formula & space group & method & calculated Eg [eV] \\
\hline
orthorhombic Al₂N₃Sc & Cmc2₁, No. 36 & HSE06 & 4.19 \\